Simulation summary

| crystal | space group | system | expt. | method | remark | result |
|---|---|---|---|---|---|---|
| CaH4ZnO4 | - | ultrathin sheet, in-plane strain: -1%, biaxial | - | WC | - | electron affinity χ 1.41 eV |
| ordered In0.8Al0.2Sb | Cm | - | - | PBEsol | - | crystal density 5.429 g/cm³; average nearest-neighbour interatomic distance 2.762 Å; unit-cell edge length a 15.11 Å; lattice constant b 4.565 Å; c-axis length 11.16 Å; angle between the a and c axes of the conventional cell 119.5 degrees |
| PIN | P4/mmm | - | - | PBEsol | doubtful: it includes the strain energy of another functional's geometry | ΔEf -1.75 eV/atom |
| beta-trisilicon tetranitride | - | uniaxial strain ∥ [0001]: -0.75% | unstrained Si3N4 (amorphous): band gap 5.0 eV (298 K) | GFN1-xTB (tight binding) | - | calculated energy band gap 4.78 eV |
| barium titanium trisulfide | Pm-3m | - | - | PBE | - | density of states within about 0.2 eV of the Fermi energy 0.234 states/eV per atom; relative energy vs. the Amm2 polymorph 6.43 meV/atom |
| Al2TiTa | I4/mmm | - | - | WC | - | density of states within about 0.2 eV of the Fermi energy 0.635 states/eV per atom; mean Fermi speed 3.906 10⁵ m/s |
| HfS2 | P-3m1 | on the lattice of HfSe2 | - | PBE+D3(BJ) | - | lowest zone-center optical phonon frequency (negative if imaginary) 137.2 cm^-1 |
| ordered Mg0.5Cd0.25Zn0.25O | P4/mmm | - | - | PBE | - | C33 225.4 GPa; C44 84.85 GPa |
| ordered Sn0.5Ge0.25Si0.25O2 | Pmmm | - | - | rigid-ion Morse (force field) | - | lowest zone-center optical phonon frequency (negative if imaginary) -217.6 cm^-1 |
| Al2AgCo | P4/mmm | - | - | PBE | not the ground state | density of states within about 0.2 eV of the Fermi energy 0.490 states/eV per atom; mean Fermi speed 5.023 10⁵ m/s; spin polarization ratio near the Fermi energy -30.75 %; maximum spin magnetic moment on a single atom 0.649 Bohr magnetons |
| cubic perovskite barium metagermanate | - | optimized from Pm-3m input geometry | - | WC | - | cell volume per atom 12.3 Å³/atom |
| Mo2WNbSe8 | Imm2 | (010)-plane biaxial strain: +0.75% | - | PBE+D3(BJ) | - | unit-cell edge length a 3.343 Å; lattice constant b 25.16 Å; c-axis length 5.788 Å; crystal density 7.507 g/cm³; average nearest-neighbour interatomic distance 2.543 Å; shortest Se–X distance (X in the first shell) 2.535 Å |
| Sc3AlN4 | Cmmm | +1.6% biaxial strain in the (001) plane | - | PET-OMAD-S (machine-learned potential) | without LO-TO splitting | highest phonon wavenumber at q = 0 (without LO–TO splitting) 681 cm^-1 |
| caesium hexachlororuthenate(IV) | Fm-3m | uniaxial strain ∥ [001]: +0.75% | - | PBEsol | - | magnetic moment 0.22 Bohr magnetons per atom |
| Ni5PtFeMn | Immm | - | - | r2SCAN | - | density of states within about 0.2 eV of the Fermi energy 0.458 states/eV per atom; spin polarization ratio near the Fermi energy -35.72 %; maximum spin magnetic moment on a single atom 3.579 Bohr magnetons |
| cubic tungstia | - | uniaxial strain ∥ [001]: -1.6% | - | PBEsol | - | strain energy 7.819 meV/atom; axial stress under uniaxial loading (tensile positive) -11.21 GPa |
| B1 germanium carbide | - | - | - | LDA | - | density of states within about 0.2 eV of the Fermi energy 0.416 states/eV per atom; mean Fermi speed 6.923 10⁵ m/s; shear modulus (VRH average) 123.5 GPa; Hill-averaged Young's modulus 307.4 GPa; C11 331.6 GPa; C12 134.7 GPa |
| In2Te2S | - | sheet | - | PBE+rVV10L | - | calculated energy band gap 0.00 eV |
| cubic strontium hafnium oxide | - | - | - | AM05 | - | CBM effective mass 0.47 m₀ |
| ordered NbS1.5Se0.5 | P-6m2 | P-6m2 chemical order, 15% hetero-pairs | - | PBE | doubtful | density of states within about 0.4 eV of the Fermi energy 0.697 states/eV per atom |
| Al3P2As | P3m1 | (0001)-plane biaxial strain: -0.8% | - | r2SCAN | - | cell volume per atom 21.1 Å³/atom |
| PbSi5Ge6 | P3m1 | uniaxial strain ∥ [0001]: -1% | - | AM05 | - | density of states within about 0.4 eV of the Fermi energy 0.107 states/eV per atom; strain energy 0.901 meV/atom; axial stress under uniaxial loading (tensile positive) -1.141 GPa |
| Cd2AsCl | P3m1 | -3.6% biaxial strain in the (0001) plane | - | PBEsol+D3(BJ) | - | cell volume per atom 26.6 Å³/atom |
| PbCa2BaSe | P4/mmm | - | - | PBE | - | cell volume per atom 38.3 Å³/atom |